Calculated properties

HoRu2Si2 [I4/mmm, No. 139] was studied in r²SCAN, where its main component V<sub>zz</sub> of the EFG tensor at Ru equals 6.21 ×10²¹ V/m², its asymmetry parameter η of the Ru EFG tensor equals 0.00, its unsigned quadrupole coupling constant (QCC) of Ru equals 69.1 MHz, its position of the highest-frequency peak in the ruthenium NQR spectrum equals 20.7 MHz, its main component V<sub>zz</sub> of the EFG tensor at Si equals 2.10 ×10²¹ V/m² and its asymmetry parameter η of the Si EFG tensor equals 0.00.
Within r2SCAN+rVV10, Cu2AlGeTe4 [I-42m] is found to have a main component V<sub>zz</sub> of the EFG tensor at Te of 26.3 ×10²¹ V/m² and an asymmetry parameter η of the Te EFG tensor of 0.88.
CaRh<sub>2</sub>Cu<sub>4</sub> [I4/mmm, No. 139] was studied in r²SCAN, where its main component V<sub>zz</sub> of the EFG tensor at Ca equals 0.64 ×10²¹ V/m², its asymmetry parameter η of the Ca EFG tensor equals 0.00, its unsigned quadrupole coupling constant (QCC) of Ca equals 0.636 MHz, its position of the highest-frequency peak in the calcium NQR spectrum equals 0.136 MHz, its main component V<sub>zz</sub> of the EFG tensor at Rh equals 4.41 ×10²¹ V/m² and its asymmetry parameter η of the Rh EFG tensor equals 0.00.
Ca<sub>2</sub>AgGa<sub>2</sub> [P4/mbm, No. 127] was studied in r²SCAN, where its main component V<sub>zz</sub> of the EFG tensor at Ga equals -4.91 ×10²¹ V/m², its asymmetry parameter η of the Ga EFG tensor equals 0.91, its unsigned quadrupole coupling constant (QCC) of Ga equals 20.3 MHz and its position of the highest-frequency peak in the gallium NQR spectrum equals 11.5 MHz.
Within r2SCAN+rVV10, C<sub>8</sub>H<sub>7</sub>BrO<sub>3</sub> [P2<sub>1</sub>/c, No. 14] is found to have a main component V<sub>zz</sub> of the EFG tensor at Br of 75.3 ×10²¹ V/m², an asymmetry parameter η of the Br EFG tensor of 0.15, an unsigned quadrupole coupling constant (QCC) of Br of 562 MHz and a position of the highest-frequency peak in the bromine NQR spectrum of 282 MHz.
K<sub>2</sub>NiCrSe<sub>4</sub> [Fddd, No. 70] was studied in r2SCAN+rVV10, where its main component V<sub>zz</sub> of the EFG tensor at Se equals -7.90 ×10²¹ V/m² and its asymmetry parameter η of the Se EFG tensor equals 0.49.
Within r²SCAN, Pt5B2 [C2/c] is found to have a main component V<sub>zz</sub> of the EFG tensor at B of 0.79 ×10²¹ V/m², an asymmetry parameter η of the B EFG tensor of 0.39, an unsigned quadrupole coupling constant (QCC) of B of 0.771 MHz and a position of the highest-frequency peak in the boron NQR spectrum of 0.395 MHz.
Within r2SCAN+U+rVV10, CrSn<sub>2</sub>F<sub>6</sub> [P-1, No. 2] is found to have a main component V<sub>zz</sub> of the EFG tensor at Cr of -3.19 ×10²¹ V/m², an asymmetry parameter η of the Cr EFG tensor of 0.31, an unsigned quadrupole coupling constant (QCC) of Cr of 11.6 MHz, a position of the highest-frequency peak in the chromium NQR spectrum of 5.87 MHz, a main component V<sub>zz</sub> of the EFG tensor at Sn of -16.6 ×10²¹ V/m² and an asymmetry parameter η of the Sn EFG tensor of 0.09.
Within r²SCAN, MnPdCu<sub>2</sub> [Pmmn, No. 59] is found to have a main component V<sub>zz</sub> of the EFG tensor at Mn of 0.54 ×10²¹ V/m², an asymmetry parameter η of the Mn EFG tensor of 0.17, an unsigned quadrupole coupling constant (QCC) of Mn of 4.29 MHz, a position of the highest-frequency peak in the manganese NQR spectrum of 1.28 MHz, a main component V<sub>zz</sub> of the EFG tensor at Pd of 3.68 ×10²¹ V/m² and an asymmetry parameter η of the Pd EFG tensor of 0.47.
Within r²SCAN, La<sub>12</sub>MgNi<sub>5</sub> [Immm, No. 71] is found to have a main component V<sub>zz</sub> of the EFG tensor at Mg of -0.55 ×10²¹ V/m², an asymmetry parameter η of the Mg EFG tensor of 0.04, an unsigned quadrupole coupling constant (QCC) of Mg of 2.65 MHz and a position of the highest-frequency peak in the magnesium NQR spectrum of 0.796 MHz.
BaLu<sub>2</sub>Te<sub>4</sub> [Pnma, No. 62] was studied in r2SCAN+rVV10, where its main component V<sub>zz</sub> of the EFG tensor at Ba equals 1.65 ×10²¹ V/m², its asymmetry parameter η of the Ba EFG tensor equals 0.29, its unsigned quadrupole coupling constant (QCC) of Ba equals 9.41 MHz and its position of the highest-frequency peak in the barium NQR spectrum equals 4.77 MHz.
BaGa<sub>2</sub>Sn<sub>6</sub> [P4/mmm, No. 123] was studied in r²SCAN, where its main component V<sub>zz</sub> of the EFG tensor at Ba equals 0.39 ×10²¹ V/m², its asymmetry parameter η of the Ba EFG tensor equals 0.00, its unsigned quadrupole coupling constant (QCC) of Ba equals 2.20 MHz, its position of the highest-frequency peak in the barium NQR spectrum equals 1.10 MHz, its main component V<sub>zz</sub> of the EFG tensor at Ga equals -1.14 ×10²¹ V/m² and its asymmetry parameter η of the Ga EFG tensor equals 0.00.